- Gd₂Ni₂In in Cmmm: r²SCAN resistivity times mean free path along worst axis 28.9 ×10⁻¹⁶ Ω m²